When Co4GeSi3 (R3) (-0.75% equibiaxial strain in (0001)) is calculated with PBE, the mean atomic volume is 11.2 Å3/atom. When Mg2SnSiN4 (I-4) is calculated with vdW-DF-cx, the electron band mass is 0.26 m_0.